Simulation summary

Formula; Symmetry; Case; Functional; Result
monoclinic PmSmMgSiO6; P21, No. 4; -; r2SCAN; "shear modulus 109 GPa; Young's modulus E 271 GPa"
hexagonal thulium silver telluride (Tm6AgTe2); P-62m, No. 189; face: (0 0 1); r2SCAN; area fraction of {0001} facets in the Wulff shape 4 %